BaCd2SbAs [P3m1] / r2SCAN+rVV10 / N(E_F): 0.004 per eV per atom
BaCuAl [P213] / r2SCAN / N(E_F): 0.23 per eV per atom
Zn8AgSc3 [R3m] / r2SCAN / N(E_F): 0.47 per eV per atom
Al3Au2RhZr3 [P-62m] / r2SCAN / N(E_F): 0.44 per eV per atom
Zn6AgMn [P4/mmm] / r2SCAN / N(E_F): 0.28 per eV per atom
Ni8ZrLaB2 [P6/mmm] / r2SCAN / N(E_F): 0.46 per eV per atom
Pb2CsF7 [Cmmm] / r2SCAN / N(E_F): 0.24 per eV per atom
Sn2Mo [P6_222] / r2SCAN / N(E_F): 0.40 per eV per atom
Cu3Ni2RhO6 [C2/m] / r2SCAN+U / N(E_F): 0.40 per eV per atom
InAg3Sr3 [C2/m] / r2SCAN / N(E_F): 0.60 per eV per atom
V12As7 [P-6] / r2SCAN / N(E_F): 0.49 per eV per atom
Sn2AuMgBa [I-4m2] / r2SCAN / N(E_F): 0.25 per eV per atom